First-principles data

Q: What does derived from HSE06, and from the study of self-trapping (r2SCAN, with the carrier's self-interaction removed), with any spin-orbit correction give for CsAlS₂ [C2/c, No. 15]?
A: The calculated Eg (incl. any SOC shift) − STH level depth is 3.52 eV.